Calculated properties

| Crystal | Case | Functional | Remark | Vacancy formation energy (relative to O2 at 0 K, uncorrected) [eV] |
|---|---|---|---|---|
| slab of Pca2_1 Hf₀.₅Zr₀.₅O₂(111) in contact on both sides with the (111) surface of short-circuited rhodium electrodes | 6 cation planes thick, ordered alloy, fcc Rh strained to fit the film, abrupt single-domain model, polarization counted from cubic fluorite, polarized from bottom to top, with one O vacancy just above cation plane 4 from the bottom (by its place in the cubic fluorite), on a site that is threefold in the bulk, one per 45 Å², neutral cell | RPBE on r2SCAN+rVV10 geometries | not checked against measurements; includes a local reversal of the film's polarization; the defect may be spread over several sites; includes a change in the film far from the defect; includes a slide or shear of the stack; includes the electrode's rearranging | 4.23 |